DFT results

crystal & symmetry & system & functional & remark & ΔHf [eV atom⁻¹] & expt. \\
\hline
AgAuCaY & No. 216 & - & DFT-HSE06 & doubtful: it includes the strain energy of another functional's geometry & -0.54 & - \\
KO4Rb2Tc & No. 82 & - & DFT-PBEsol & - & -1.61 & - \\
As2OS2 & No. 1 & 2D form, thickness 1 layer & DFT (LDA) & doubtful: it includes the strain energy of another functional's geometry & -0.40 & - \\
Al8As8GaInSb2 & No. 5 & - & DFT-PBEsol & - & -0.32 & - \\
La4N4PdPt & No. 65 & - & vdW-DF3-opt1 & doubtful: it includes the strain energy of another functional's geometry & -1.40 & - \\
ordered WSe0.5Te1.5 & No. 10 & 2D form, thickness 1 layer & DFT-HSE06 & doubtful: it includes the strain energy of another functional's geometry & -0.24 & - \\
Ca6Cl6O2S & No. 162 & - & PBEsol+D3 & - & -2.69 & - \\
Pb2SrTe3 & No. 164 & - & DFT-PBEsol & - & -0.81 & - \\
NaAlH4 & I41/a & - & PET-OMAD-S (machine-learned potential) & - & -0.14 & formation enthalpy -0.197 eV/atom (298.15 K) \\
ordered SnS0.25Se1.75 & No. 8 & 2D form, thickness 1 layer & SCAN & doubtful: it includes the strain energy of another functional's geometry & -0.35 & - \\
I2SSb2Se & No. 6 & 2D form, thickness 1 layer & PET-OMAD-S (machine-learned potential) & doubtful: it includes the strain energy of another functional's geometry & -0.36 & - \\
Ag2F4O2Ru & No. 12 & - & DFT-HSE06 & doubtful: it includes the strain energy of another functional's geometry & -1.14 & - \\
Ga3Ge2IrScY2 & No. 38 & - & N12 & - & -0.90 & - \\
AlGa3Li8Rh4 & No. 215 & - & DFT-PBEsol & - & -0.45 & - \\
CdGe2Na6 & No. 12 & - & vdW-DF-cx & doubtful: it includes the strain energy of another functional's geometry & -0.11 & - \\
Zr3TiGe2 & Fmm2 & - & MACE-MPA-0 (machine-learned potential) & - & -0.66 & - \\
Al2Fe8Si & No. 12 & - & DFT-HSE06 & doubtful: it includes the strain energy of another functional's geometry & -0.01 & - \\
AgPt5Rh3 & No. 42 & - & PET-OMAD-S (machine-learned potential) & - & 0.05 & - \\
AsSbSe4 & No. 8 & - & r2SCAN+D3(BJ) & - & -0.15 & - \\
ordered Hf2.5Zr0.5Co & No. 8 & - & OFR2 & doubtful: it includes the strain energy of another functional's geometry & -0.21 & - \\
BaMgS2 & No. 59 & - & WC & doubtful: it includes the strain energy of another functional's geometry & -1.81 & - \\
AlPtY2 & No. 123 & - & SG4 & doubtful: it includes the strain energy of another functional's geometry & -0.78 & - \\
Ge6Hf2Ta & No. 21 & - & r2SCAN+SOC & doubtful: it includes the strain energy of another functional's geometry & -0.35 & - \\
O3PbRu & No. 11 & - & DFT (LDA) & doubtful: it includes the strain energy of another functional's geometry & -1.27 & - \\